Simulation summary

When ordered InTe0.5Se0.5 in R3m is calculated with r²SCAN+D3(BJ), the E_form is -0.54 eV/atom.